Simulation summary

At the PBE+D3(BJ) level, GaAlP2 (11-20) (P3m1, No. 156) (film thickness 3.8 Å) shows a valence band maximum below the vacuum level of 5.86 eV.